When the etch step (*N)2(*NH)SiF + HF(g) → (*N)2SiF2···*NH2 (HF adding across the Si-N back bond (to *NH)) on (0001) surface of β-Si3N4 terminated by OH (6.0 nm⁻²) and NH (6.0 nm⁻²) (1.50 nm² surface cell) is calculated with HSE06-D3(BJ)//r2SCAN+rVV10 with a ωB97M-V cluster correction (remark: r2SCAN+rVV10 missed its lab check on barriers; the surface is metastable, as it has a lower form), the activation barrier relative to the adsorbed reactants is 1.38 eV.
We ran r2SCAN+rVV10 on the reaction O-AlMe2* + H2 → O-AlHMe* + CH4 (co-reactant's ligand exchange; following O-H* + AlMe3 → O-AlMe2* + CH4; the grafted Al is bonded to one O and one OH of the surface) on α-cristobalite SiO2(101) surface with 4.9 single silanol groups/nm² (1.63 nm² supercell) and found that its zero-point correction to the barrier height measured from the adsorbed reactants is 0.07 eV, its ZPE(TS) − ZPE(separated reactants) is 0.10 eV, its ZPE correction to the pre-reaction adsorption energy is 0.04 eV and its ZPE(separated products) − ZPE(separated reactants) is 0.13 eV.
When the aqueous Hf(OH)3-OHf(OH)3 + F⁻ reaction (Hf–O cleavage, HfO2 cluster model) (3 additional explicit water molecules, 1 M etchant, pathway in which the metal first binds the incoming group) is calculated with PBE0-D3(BJ)/SMD//B3LYP-D4 (remark: this method missed its lab check; includes the metal's uptake of water; the metal may hold too few waters; forms with a further bridge, which can be much lower, were left out), the Gibbs free energy of association of the separated reactants into the reactant complex at 25 °C is -44.7 kJ/mol, the free energy of the Hf–F bond-forming transition state TS1 relative to the isolated reactants at 25 °C is -35.4 kJ/mol, the relative Gibbs energy ΔG of the intermediate (bond uncleaved, incoming non-water group bound to the metal, 25 °C, separated reactants as zero) is -103.2 kJ/mol, the G(TS2) − G(separated reactants) for the Hf–O bond-breaking step at 25 °C is -50.3 kJ/mol and the G(product complex) − G(separated reactants) at 25 °C is -59.6 kJ/mol.
We ran r²SCAN on S substituting for Si at the coincidence interface of Si-terminated NiSi2(111) with N-terminated TiN(111) (substituting for Si 2.0 Å from the interface plane, one solute atom per 0.88 nm², matched at 7:12 surface cells, rotated by 10.9°, TiN strained by -2.8% and -2.8%) (remark: not checked against measurements; an idealized interface, with no sites tried inside the TiN) and found that its impurity segregation energy with respect to a substitutional lattice site in bulk NiSi2 (negative if bound) is -1.29 eV.
When the reaction S-S + HBr → S-Br + H-S of one molecule with one S-S bond in a-GeS2 (at one 2.06 Å bond picked for a low transition state, with the attacked S bonded to 1 S and 1 Ge, and the leaving S to 2 S at an angle of 107° to the bond) is calculated with r2SCAN+rVV10 (remark: a learned potential made the glass), the theoretical gamma-point energy gap of the simulation cell before exposure to the molecule is 1.96 eV, the theoretical Γ-point electronic gap of the cell in the initial state (molecule in place, not yet reacted) is 1.90 eV and the theoretical Γ-point electronic gap of the cell in the reaction's final state is 1.94 eV.
We ran RPBE//r2SCAN+rVV10 on the etch step *ReF4 + *F → ReF5(g) (the Re is an adatom, and takes F from the terrace) on Re(0001) with 3.8 F per nm² on its terrace (1.05 nm² cell) (remark: not checked against measurements; the open-shell product is less sure) and found that its overall energy barrier, desorption included (largest energy rise from any state to any later state) is 2.32 eV.
When Al(N(CH3)2)Cl adsorbed on Al/Ru-terminated RuAl(110) is calculated with optB88-vdW//rev-vdW-DF2 (remark: the same calculation in rev-vdW-DF2 missed its lab check), the formation energy with Al(s), CH4(g), NH3(g), HCl(g) and H2(g) as reference species is -1.87 eV.
When the reactant complex of the gas-phase oxidative addition W(CO)5 + HF → WHF(CO)5 (singlet) is calculated with ωB97X-D3(BJ), the interatomic distance R(F-H) for the bond cleaved during the reaction is 0.93 Å, the bond order (Mayer) of the F–H bond broken on going from reactants to products is 0.93, the r(W–F) for the bond made in the reaction is 2.44 Å, the Mayer bond order of the W–F bond formed in the reaction is 0.17, the r(W–H) for the bond made in the reaction is 2.92 Å and the Mayer bond order of the W–H bond formed in the reaction is 0.00.